Computed values

formula	case	functional	remark	IR band intensity per simulation cell (electric field along the surface normal) [km/mol]
α-cristobalite SiO2(101) with 4.9 single silanols per nm²	band of the umbrella of CH3 bonded to O (mixed with the antisymmetric deformation of CH3 bonded to O; 3 modes per cell) at the reacting site after the step O-H* + Si(nPr)(OMe)3 → O-Si(nPr)(OMe)2* + MeOH, 1.6 nm² cell	r2SCAN+rVV10	not checked against measurements; the product may have lower forms	0.8